Simulation summary

In experiments on MnSe (Fm-3m), the formation enthalpy is -0.8027 eV/atom. Within DFT-PBEsol, zinc blende MnSe (space group F4̄3m) (remark: not the ground state; doubtful) is found to have an energy of formation of -0.17 eV/atom.
Ge3 Si5 Ti2 Zr2 (space group C2) was studied in RPBE (remark: doubtful: it includes the strain energy of another functional's geometry), where its energy of formation equals -0.45 eV/atom.
B1 N2 Sc1 (space group R3m) was studied in DFT-PBE, where its energy of formation equals -0.66 eV/atom.
VGe2Sb (space group P3m1) was studied in rev-vdW-DF2, where its energy of formation equals 0.30 eV/atom.
Within MACE-MPA-0 (machine-learned potential), Co3 Pd2 Pt1 Si3 (space group Amm2) is found to have an energy of formation of -0.51 eV/atom.
Ge1 Hf1 O8 Pb1 Si1 (space group P1̄) was studied in DFT (LDA), where its energy of formation equals -2.46 eV/atom.
Within DFT-r2SCAN, C1 Hf3 N3 V1 (space group I4mm) (remark: doubtful: it includes the strain energy of another functional's geometry) is found to have an energy of formation of -1.61 eV/atom.
Within r2SCAN+D3(BJ), PtSeTe (space group P3m1) (P3m1 order with 75% unlike pairs) is found to have an energy of formation of -0.41 eV/atom.
Within PW91, Co1 Mn2 Ni1 Sb2 (space group R3m) (remark: doubtful: it includes the strain energy of another functional's geometry) is found to have an energy of formation of -0.05 eV/atom.
Al2 Pt1 Ta1 (space group I4/mmm) was studied in DFT-PBEsol (remark: doubtful: it includes the strain energy of another functional's geometry), where its energy of formation equals -0.30 eV/atom.
Within DFT-r2SCAN, AgRu3 (space group Pm-3m) (remark: doubtful) is found to have an energy of formation of 0.57 eV/atom.
Ag1 Al2 Ti1 (space group P4/mmm) was studied in DFT-PBEsol, where its energy of formation equals -0.33 eV/atom.
Al1 As3 Ga2 (space group Cm) (Cm ordered phase, 44% dissimilar pairs) was studied in DFT-PBE, where its energy of formation equals -0.39 eV/atom.
Within r2SCAN+D3(BJ), W2SeTe3 (space group Pm) is found to have an energy of formation of -0.21 eV/atom.
Within DFT-PBE, Ag2GaAlO4 (space group P-6m2) is found to have an energy of formation of -1.57 eV/atom.
Within DFT-PBEsol, InGaAlAs3 (space group Cm) is found to have an energy of formation of -0.31 eV/atom.
Hf3 Sn1 (space group Fm3̄m) was studied in PET-OMat-S (machine-learned potential), where its energy of formation equals -0.02 eV/atom.
Within PET-OMAD-S (machine-learned potential), Ga4 Se3 Te3 (space group C2/m) (remark: doubtful: it includes the strain energy of another functional's geometry) is found to have an energy of formation of -0.27 eV/atom.
Within SevenNet-l3i5 (machine-learned potential), C2 Nb1 Ta1 (space group R3̄m) is found to have an energy of formation of -0.58 eV/atom.
Ge1 Si1 (space group P3̄m1) was studied in DFT-PBE, where its energy of formation equals 0.05 eV/atom.
Within DFT (LDA), C1 Si5 (space group P3m1) is found to have an energy of formation of 0.28 eV/atom.
Mg3Zn4O7 (space group R3m) (R3m order with 43% unlike pairs) was studied in PBE+D3, where its energy of formation equals -2.02 eV/atom.
As1 Li1 O2 (space group R3̄m) was studied in DFT (LDA), where its energy of formation equals -1.52 eV/atom.
AgCuTcCl6 (space group R3) was studied in DFT (LDA), where its energy of formation equals -0.72 eV/atom.